DFT results

CdLi4O3 [R-3m, No. 166] by r2SCAN shifted to the HSE06 gap → direct absorption edge (α = 1 μm⁻¹) 4.49 eV, theoretical energy difference ΔE (absorption onset minus band gap) 0.35 eV, direct absorption edge (α = 10 μm⁻¹) 4.94 eV, absorption coefficient at 589 nm from direct transitions 0.00 per μm, maximum theoretical PV efficiency for a 0.5-micrometer-thick absorber (direct absorption only) 0.0 %